Calculated properties

Calculations on an O atom (neighbours Ga at 1.79 Å (which has 3 O), Zn at 1.97 Å (5 O), Zn at 2.00 Å (5 O); 2.6 Å from the defect) at an O vacancy (charge +1; the missing O was bonded to 1 In, 1 Ga and 2 Zn; nearest metals Ga at 1.9 Å, Zn at 2.0 Å, In at 2.5 Å, Zn at 2.6 Å and Zn at 3.3 Å) in InGaZnO₄ with an amorphous structure with DFT-r2SCAN (remark: not checked against measurements; a learned potential made the glass; it may ionize in a larger cell; this form is never the stable one in HSE06) yield an A_iso(¹⁷O) of -53.7 MHz, a principal ¹⁷O hyperfine coupling constant of smallest magnitude of -42.7 MHz, an intermediate-magnitude principal component of the oxygen-17 hyperfine interaction of -42.8 MHz and a largest-magnitude principal value of the ¹⁷O hyperfine tensor of -75.7 MHz.
With DFT-r2SCAN, we obtain for an O atom (neighbours Ga at 1.84 Å (which has 4 O), Ga at 1.89 Å (3 O), Ga at 2.06 Å (5 O); 2.91 Å from the defect) at an O vacancy (charge +1; the missing O was bonded to 2 Ga and 1 Zn; nearest metals Zn at 1.6 Å, Ga at 1.7 Å, Ga at 2.7 Å, Ga at 3.2 Å and Ga at 3.5 Å) in amorphous gallium-zinc oxide (2:1 Ga:Zn) (remark: not checked against measurements; a learned potential made the glass; this form is never the stable one in HSE06) an A_iso(¹⁷O) of -28.9 MHz, a principal ¹⁷O hyperfine coupling constant of smallest magnitude of -10.8 MHz, an intermediate-magnitude principal component of the oxygen-17 hyperfine interaction of -11.4 MHz and a largest-magnitude principal value of the ¹⁷O hyperfine tensor of -64.6 MHz.
With LAK on r²SCAN geometries, we obtain for an O atom (neighbours Ga at 1.81 Å (which has 3 O), Ga at 1.93 Å (5 O), Zn at 2.07 Å (5 O), Ga at 2.28 Å (5 O); 3.01 Å from the defect) at an O vacancy (charge +1; the missing O was bonded to 2 Ga and 1 Zn; nearest metals Ga at 1.8 Å, Ga at 1.9 Å, Zn at 2.2 Å, Zn at 3.6 Å and Zn at 3.7 Å) in amorphous InGaZnO_x (In/Ga/Zn molar ratio 1/4/1) (remark: not checked against measurements; a learned potential made the glass; this form is never the stable one in HSE06) an A_iso(¹⁷O) of -24.6 MHz, a principal ¹⁷O hyperfine coupling constant of smallest magnitude of -14.5 MHz, an intermediate-magnitude principal component of the oxygen-17 hyperfine interaction of -14.8 MHz and a largest-magnitude principal value of the ¹⁷O hyperfine tensor of -44.3 MHz.
With HSE06 on r²SCAN geometries, we obtain for an O atom (neighbours Ga at 1.84 Å (which has 3 O), Ga at 1.98 Å (5 O), Zn at 1.98 Å (4 O); 2.78 Å from the defect) at an O vacancy holding one H (charge 0; as H on metal; the missing O was bonded to 2 Ga and 1 Zn; nearest metals Ga at 1.6 Å, Ga at 2.0 Å, Zn at 2.2 Å, Ga at 3.3 Å and Ga at 3.5 Å) in amorphous gallium-zinc oxide (1:1 Ga:Zn) (remark: not checked against measurements; a learned potential made the glass; it may ionize in a larger cell; this form is never the stable one in HSE06) an A_iso(¹⁷O) of -75.0 MHz, a principal ¹⁷O hyperfine coupling constant of smallest magnitude of -63.0 MHz, an intermediate-magnitude principal component of the oxygen-17 hyperfine interaction of -64.0 MHz and a largest-magnitude principal value of the ¹⁷O hyperfine tensor of -100 MHz.
With HSE06 on r²SCAN geometries, we obtain for an O atom (neighbours Zn at 1.92 Å (which has 4 O), Zn at 1.94 Å (4 O), In at 2.20 Å (4 O), In at 2.30 Å (6 O); 2.79 Å from the defect) at an O vacancy (charge +1; the missing O was bonded to 1 In, 1 Ga and 2 Zn; nearest metals Ga at 1.9 Å, In at 2.0 Å, Zn at 2.0 Å, Zn at 2.8 Å and Zn at 2.9 Å) in amorphous InGaZnO_x (In/Ga/Zn molar ratio 5/1/6) (remark: not checked against measurements; a learned potential made the glass; it may ionize in a larger cell; this form is never the stable one in HSE06) an A_iso(¹⁷O) of -41.0 MHz, a principal ¹⁷O hyperfine coupling constant of smallest magnitude of -32.8 MHz, an intermediate-magnitude principal component of the oxygen-17 hyperfine interaction of -32.9 MHz and a largest-magnitude principal value of the ¹⁷O hyperfine tensor of -57.3 MHz.
Calculations on an O atom (neighbours In at 2.13 Å (which has 6 O), In at 2.13 Å (4 O), In at 2.14 Å (6 O), In at 2.31 Å (6 O); 3.58 Å from the defect) at an O vacancy (charge +1; the missing O was bonded to 4 In; nearest metals In at 2.0 Å, In at 2.3 Å, In at 2.4 Å, In at 2.8 Å and Zn at 3.7 Å) in amorphous indium-zinc oxide (2:1 In:Zn) with DFT-r2SCAN (remark: not checked against measurements; a learned potential made the glass; the structure isn't a minimum in HSE06; it may ionize in a larger cell; this form is never the stable one in HSE06) yield an A_iso(¹⁷O) of -40.1 MHz, a principal ¹⁷O hyperfine coupling constant of smallest magnitude of -33.6 MHz, an intermediate-magnitude principal component of the oxygen-17 hyperfine interaction of -33.8 MHz and a largest-magnitude principal value of the ¹⁷O hyperfine tensor of -52.9 MHz.
Calculations on an O atom (neighbours Ga at 1.87 Å (which has 3 O), Zn at 1.94 Å (4 O), Zn at 1.98 Å (4 O), Zn at 2.21 Å (4 O); 3.04 Å from the defect) at an O vacancy (charge +1; the missing O was bonded to 2 Ga and 1 Zn; nearest metals Ga at 1.7 Å, Zn at 1.9 Å, Zn at 2.5 Å, Ga at 3.2 Å and Zn at 3.6 Å) in amorphous gallium-zinc oxide (1:2 Ga:Zn) with DFT-r2SCAN (remark: not checked against measurements; a learned potential made the glass; this form is never the stable one in HSE06) yield an A_iso(¹⁷O) of -41.0 MHz, a principal ¹⁷O hyperfine coupling constant of smallest magnitude of -30.6 MHz, an intermediate-magnitude principal component of the oxygen-17 hyperfine interaction of -30.8 MHz and a largest-magnitude principal value of the ¹⁷O hyperfine tensor of -61.5 MHz.
Calculations on an O atom (neighbours Zn at 1.97 Å (which has 4 O), Zn at 2.03 Å (4 O), In at 2.19 Å (5 O), In at 2.39 Å (6 O); H at 2.18 Å; 2.18 Å from the defect) at interstitial H (charge 0; as H on metal; nearest metals Zn at 1.7 Å, Zn at 1.9 Å, In at 2.1 Å, In at 2.7 Å and Zn at 3.1 Å) in amorphous indium-zinc oxide (1:3 In:Zn) with HSE06 on r²SCAN geometries (remark: a learned potential made the glass; the structure isn't a minimum in HSE06; this form is never the stable one in HSE06) yield an A_iso(¹⁷O) of -43.8 MHz, a principal ¹⁷O hyperfine coupling constant of smallest magnitude of -17.4 MHz, an intermediate-magnitude principal component of the oxygen-17 hyperfine interaction of -17.5 MHz and a largest-magnitude principal value of the ¹⁷O hyperfine tensor of -96.5 MHz.
With LAK on r²SCAN geometries, we obtain for an O atom (neighbours Ga at 1.82 Å (which has 3 O), Zn at 1.92 Å (4 O), In at 2.14 Å (6 O); 2.72 Å from the defect) at an O vacancy (charge +1; the missing O was bonded to 1 Ga and 3 Zn; nearest metals Ga at 1.6 Å, Zn at 2.0 Å, Zn at 2.1 Å, Zn at 2.3 Å and Zn at 3.3 Å) in amorphous In-Ga-Zn oxide (In:Ga:Zn = 1:1:2) (remark: not checked against measurements; a learned potential made the glass; this form is never the stable one in HSE06) an A_iso(¹⁷O) of -41.6 MHz, a principal ¹⁷O hyperfine coupling constant of smallest magnitude of -29.8 MHz, an intermediate-magnitude principal component of the oxygen-17 hyperfine interaction of -30.3 MHz and a largest-magnitude principal value of the ¹⁷O hyperfine tensor of -64.8 MHz.
Calculations on an O atom (neighbours Ga at 1.90 Å (which has 3 O), Zn at 2.00 Å (4 O), Zn at 2.04 Å (5 O), Zn at 2.04 Å (4 O); 2.76 Å from the defect) at an O vacancy (charge +1; the missing O was bonded to 1 Ga and 3 Zn; nearest metals Ga at 1.6 Å, Zn at 2.0 Å, Zn at 2.0 Å, Zn at 2.6 Å and Zn at 3.5 Å) in amorphous InGaZnO_x (In/Ga/Zn molar ratio 1/3/6) with LAK on r²SCAN geometries (remark: not checked against measurements; a learned potential made the glass; this form is never the stable one in HSE06) yield an A_iso(¹⁷O) of -45.9 MHz, a principal ¹⁷O hyperfine coupling constant of smallest magnitude of -36.4 MHz, an intermediate-magnitude principal component of the oxygen-17 hyperfine interaction of -36.7 MHz and a largest-magnitude principal value of the ¹⁷O hyperfine tensor of -64.6 MHz.
Calculations on an O atom (neighbours Ga at 1.86 Å (which has 5 O), Ga at 1.90 Å (4 O), Ga at 1.95 Å (4 O); 2.54 Å from the defect) at interstitial H (charge 0; as H on metal; nearest metals Ga at 1.8 Å, Ga at 2.3 Å, Ga at 2.7 Å, Ga at 3.0 Å and Ga at 3.0 Å) in Ga₂O₃ with an amorphous structure with LAK on r²SCAN geometries (remark: a learned potential made the glass; this form is never the stable one in HSE06) yield an A_iso(¹⁷O) of -40.1 MHz, a principal ¹⁷O hyperfine coupling constant of smallest magnitude of -32.1 MHz, an intermediate-magnitude principal component of the oxygen-17 hyperfine interaction of -32.3 MHz and a largest-magnitude principal value of the ¹⁷O hyperfine tensor of -56.0 MHz.
With LAK on r²SCAN geometries, we obtain for an O atom (neighbours Zn at 2.00 Å (which has 4 O), Zn at 2.01 Å (4 O), Zn at 2.05 Å (4 O), In at 2.06 Å (4 O); 2.7 Å from the defect) at an O vacancy (charge +1; the missing O was bonded to 3 In; nearest metals In at 2.1 Å, In at 2.1 Å, In at 2.5 Å, Zn at 2.9 Å and In at 3.3 Å) in amorphous In-Ga-Zn oxide (In:Ga:Zn = 4:2:3) (remark: not checked against measurements; a learned potential made the glass; it may ionize in a larger cell; this form is never the stable one in HSE06) an A_iso(¹⁷O) of -90.0 MHz, a principal ¹⁷O hyperfine coupling constant of smallest magnitude of -76.0 MHz, an intermediate-magnitude principal component of the oxygen-17 hyperfine interaction of -76.0 MHz and a largest-magnitude principal value of the ¹⁷O hyperfine tensor of -117 MHz.
With LAK on r²SCAN geometries, we obtain for an O atom (neighbours In at 2.12 Å (which has 5 O), In at 2.22 Å (5 O), In at 2.24 Å (5 O), In at 2.50 Å (6 O); 3.56 Å from the defect) at an O vacancy holding one H (charge 0; as H on metal; the missing O was bonded to 3 In; nearest metals In at 2.1 Å, In at 2.5 Å, In at 2.5 Å, In at 3.3 Å and In at 3.6 Å) in In₂O₃ with an amorphous structure (remark: not checked against measurements; a learned potential made the glass; it may ionize in a larger cell; this form is never the stable one in HSE06) an A_iso(¹⁷O) of -45.1 MHz, a principal ¹⁷O hyperfine coupling constant of smallest magnitude of -35.5 MHz, an intermediate-magnitude principal component of the oxygen-17 hyperfine interaction of -35.9 MHz and a largest-magnitude principal value of the ¹⁷O hyperfine tensor of -63.9 MHz.
With HSE06 on r²SCAN geometries, we obtain for an O atom (neighbours Ga at 1.84 Å (which has 3 O), In at 2.09 Å (5 O), In at 2.15 Å (6 O); 3.53 Å from the defect) at an O vacancy holding one H (charge 0; as H on metal; the missing O was bonded to 1 In and 2 Ga; nearest metals Ga at 1.9 Å, In at 1.9 Å, Ga at 2.1 Å, Ga at 3.1 Å and Ga at 3.6 Å) in amorphous In-Ga-Zn oxide (In:Ga:Zn = 2:3:1) (remark: not checked against measurements; a learned potential made the glass; this form is never the stable one in HSE06) an A_iso(¹⁷O) of -37.9 MHz, a principal ¹⁷O hyperfine coupling constant of smallest magnitude of -26.2 MHz, an intermediate-magnitude principal component of the oxygen-17 hyperfine interaction of -26.7 MHz and a largest-magnitude principal value of the ¹⁷O hyperfine tensor of -61.0 MHz.
With DFT-r2SCAN, we obtain for an O atom (neighbours Ga at 1.90 Å (which has 4 O), In at 2.04 Å (4 O), In at 2.21 Å (6 O), In at 2.48 Å (6 O); 3.36 Å from the defect) at an O vacancy (charge +1; the missing O was bonded to 3 In and 1 Ga; nearest metals In at 1.9 Å, In at 2.1 Å, Ga at 2.2 Å, In at 2.7 Å and Ga at 3.3 Å) in amorphous indium-gallium oxide (2:1 In:Ga) (remark: not checked against measurements; a learned potential made the glass; this form is never the stable one in HSE06) an A_iso(¹⁷O) of -44.7 MHz, a principal ¹⁷O hyperfine coupling constant of smallest magnitude of -34.8 MHz, an intermediate-magnitude principal component of the oxygen-17 hyperfine interaction of -34.8 MHz and a largest-magnitude principal value of the ¹⁷O hyperfine tensor of -64.4 MHz.
Calculations on an O atom (neighbours Ga at 1.83 Å (which has 3 O), In at 2.22 Å (5 O), In at 2.37 Å (6 O), In at 2.46 Å (6 O); 3.32 Å from the defect) at an O vacancy (charge +1; the missing O was bonded to 1 In and 2 Ga; nearest metals Ga at 1.7 Å, Ga at 1.9 Å, In at 2.6 Å, Ga at 3.1 Å and Zn at 3.4 Å) in amorphous In-Ga-Zn oxide (In:Ga:Zn = 2:1:2) with DFT-r2SCAN (remark: not checked against measurements; a learned potential made the glass; this form is never the stable one in HSE06) yield an A_iso(¹⁷O) of -40.5 MHz, a principal ¹⁷O hyperfine coupling constant of smallest magnitude of -27.8 MHz, an intermediate-magnitude principal component of the oxygen-17 hyperfine interaction of -28.0 MHz and a largest-magnitude principal value of the ¹⁷O hyperfine tensor of -65.7 MHz.
With LAK on r²SCAN geometries, we obtain for an O atom (neighbours In at 2.17 Å (which has 5 O), In at 2.21 Å (5 O), In at 2.21 Å (5 O), In at 2.25 Å (6 O); 2.99 Å from the defect) at an O vacancy (charge +1; the missing O was bonded to 1 In, 1 Ga and 1 Zn; nearest metals Zn at 1.7 Å, Ga at 2.0 Å, In at 2.2 Å, Ga at 2.8 Å and Zn at 3.5 Å) in amorphous InGaZnO_x (In/Ga/Zn molar ratio 2/1/1) (remark: not checked against measurements; a learned potential made the glass; it may ionize in a larger cell; this form is never the stable one in HSE06) an A_iso(¹⁷O) of -31.8 MHz, a principal ¹⁷O hyperfine coupling constant of smallest magnitude of -24.1 MHz, an intermediate-magnitude principal component of the oxygen-17 hyperfine interaction of -24.4 MHz and a largest-magnitude principal value of the ¹⁷O hyperfine tensor of -47.0 MHz.
With HSE06 on r²SCAN geometries, we obtain for an O atom (neighbours Ga at 1.96 Å (which has 5 O), Ga at 1.97 Å (5 O), In at 2.21 Å (4 O), In at 2.28 Å (6 O); 3.82 Å from the defect) at an O vacancy holding one H (charge 0; as H on metal; the missing O was bonded to 1 In, 1 Ga and 1 Zn; nearest metals Ga at 1.9 Å, In at 2.0 Å, Zn at 2.3 Å, In at 2.8 Å and Ga at 3.0 Å) in amorphous InGaZnO_x (In/Ga/Zn molar ratio 3/2/1) (remark: not checked against measurements; a learned potential made the glass; it may ionize in a larger cell; this form is never the stable one in HSE06) an A_iso(¹⁷O) of -68.7 MHz, a principal ¹⁷O hyperfine coupling constant of smallest magnitude of -58.3 MHz, an intermediate-magnitude principal component of the oxygen-17 hyperfine interaction of -58.4 MHz and a largest-magnitude principal value of the ¹⁷O hyperfine tensor of -89.5 MHz.
With HSE06 on r²SCAN geometries, we obtain for an O atom (neighbours Ga at 1.84 Å (which has 5 O), Ga at 1.90 Å (4 O), In at 2.23 Å (3 O); 3.61 Å from the defect) at an O vacancy holding one H (charge 0; as H on metal; the missing O was bonded to 1 In and 3 Ga; nearest metals Ga at 2.1 Å, In at 2.1 Å, Ga at 2.3 Å, Ga at 2.4 Å and Ga at 3.3 Å) in amorphous In-Ga oxide (In:Ga = 1:2) (remark: not checked against measurements; a learned potential made the glass; this form is never the stable one in HSE06) an A_iso(¹⁷O) of -71.4 MHz, a principal ¹⁷O hyperfine coupling constant of smallest magnitude of -62.9 MHz, an intermediate-magnitude principal component of the oxygen-17 hyperfine interaction of -63.2 MHz and a largest-magnitude principal value of the ¹⁷O hyperfine tensor of -88.1 MHz.
With DFT-r2SCAN, we obtain for an O atom (neighbours Ga at 1.80 Å (which has 3 O), In at 2.15 Å (5 O), In at 2.25 Å (6 O); 2.72 Å from the defect) at an O vacancy holding one H (charge 0; as H on metal; the missing O was bonded to 1 In, 1 Ga and 1 Zn; nearest metals In at 2.0 Å, Zn at 2.1 Å, Ga at 2.5 Å, Ga at 3.2 Å and Zn at 3.5 Å) in amorphous InGaZnO_x (In/Ga/Zn molar ratio 1/2/1) (remark: not checked against measurements; a learned potential made the glass; this form is never the stable one in HSE06) an A_iso(¹⁷O) of -46.5 MHz, a principal ¹⁷O hyperfine coupling constant of smallest magnitude of -30.5 MHz, an intermediate-magnitude principal component of the oxygen-17 hyperfine interaction of -31.0 MHz and a largest-magnitude principal value of the ¹⁷O hyperfine tensor of -78.1 MHz.
With HSE06 on r²SCAN geometries, we obtain for an O atom (neighbours Ga at 1.82 Å (which has 3 O), Zn at 1.94 Å (4 O), Zn at 2.02 Å (4 O); 5.92 Å from the defect) at an O vacancy holding one H (charge 0; as H on metal; the missing O was bonded to 1 Ga and 3 Zn; nearest metals Ga at 1.7 Å, Zn at 2.2 Å, Zn at 2.3 Å, Zn at 2.7 Å and Zn at 3.3 Å) in amorphous gallium-zinc oxide (1:5 Ga:Zn) (remark: not checked against measurements; a learned potential made the glass; it may ionize in a larger cell; this form is never the stable one in HSE06) an A_iso(¹⁷O) of -44.8 MHz, a principal ¹⁷O hyperfine coupling constant of smallest magnitude of -27.5 MHz, an intermediate-magnitude principal component of the oxygen-17 hyperfine interaction of -28.0 MHz and a largest-magnitude principal value of the ¹⁷O hyperfine tensor of -78.9 MHz.
With LAK on r²SCAN geometries, we obtain for an O atom (neighbours In at 2.04 Å (which has 4 O), In at 2.12 Å (5 O), In at 2.22 Å (6 O); 2.57 Å from the defect) at an O vacancy (charge +1; the missing O was bonded to 3 In and 1 Ga; nearest metals Ga at 1.9 Å, In at 2.1 Å, In at 2.4 Å, In at 2.5 Å and In at 3.7 Å) in amorphous indium-gallium oxide (3:1 In:Ga) (remark: not checked against measurements; a learned potential made the glass; this form is never the stable one in HSE06) an A_iso(¹⁷O) of -54.0 MHz, a principal ¹⁷O hyperfine coupling constant of smallest magnitude of -42.0 MHz, an intermediate-magnitude principal component of the oxygen-17 hyperfine interaction of -42.4 MHz and a largest-magnitude principal value of the ¹⁷O hyperfine tensor of -77.5 MHz.
With LAK on r²SCAN geometries, we obtain for an O atom (neighbours Ga at 1.86 Å (which has 4 O), Ga at 1.95 Å (4 O), Ga at 2.02 Å (4 O); 2.91 Å from the defect) at an O vacancy (charge +1; the missing O was bonded to 2 Ga and 1 Zn; nearest metals Ga at 1.8 Å, Ga at 2.1 Å, Zn at 2.4 Å, Ga at 2.8 Å and Ga at 3.2 Å) in amorphous gallium-zinc oxide (5:1 Ga:Zn) (remark: not checked against measurements; a learned potential made the glass; this form is never the stable one in HSE06) an A_iso(¹⁷O) of -142 MHz, a principal ¹⁷O hyperfine coupling constant of smallest magnitude of -134 MHz, an intermediate-magnitude principal component of the oxygen-17 hyperfine interaction of -135 MHz and a largest-magnitude principal value of the ¹⁷O hyperfine tensor of -158 MHz.
With LAK on r²SCAN geometries, we obtain for an O atom (neighbours In at 2.16 Å (which has 4 O), In at 2.25 Å (6 O), In at 2.37 Å (6 O), In at 2.44 Å (6 O); 2.66 Å from the defect) at an O vacancy (charge +1; the missing O was bonded to 2 In and 2 Zn; nearest metals In at 1.8 Å, Zn at 2.0 Å, In at 2.6 Å, Zn at 3.0 Å and Zn at 3.0 Å) in amorphous indium-zinc oxide (1:2 In:Zn) (remark: not checked against measurements; a learned potential made the glass; this form is never the stable one in HSE06) an A_iso(¹⁷O) of -40.0 MHz, a principal ¹⁷O hyperfine coupling constant of smallest magnitude of -23.8 MHz, an intermediate-magnitude principal component of the oxygen-17 hyperfine interaction of -24.2 MHz and a largest-magnitude principal value of the ¹⁷O hyperfine tensor of -71.9 MHz.